r2SCAN, with HSE06's ε∞ predicts that the strontium ruthenium oxide Sr2Ru2O7 in Cmc2_1 has a frequency of the highest optical mode at the Γ point (LO–TO splitting included) of 821 cm-1 and a maximum principal refractive index n_max of 2.72.

r2SCAN+U+rVV10, with HSE06's ε∞ predicts that BCuF5 in P2_1/c has a frequency of the highest optical mode at the Γ point (LO–TO splitting included) of 1251 cm-1 and a summed width of the hyperbolic frequency windows of 477 cm-1.

r2SCAN, with HSE06's ε∞ predicts that the copper molybdenum oxide CuMo2O7 in C2 has a frequency of the highest optical mode at the Γ point (LO–TO splitting included) of 996 cm-1 and a maximum principal refractive index n_max of 2.33.

r2SCAN, with HSE06's ε∞ predicts that the gadolinium titanium tantalum oxide Gd5Ti2TaO14 in P1 has a frequency of the highest optical mode at the Γ point (LO–TO splitting included) of 827 cm-1 and a maximum principal refractive index n_max of 2.13.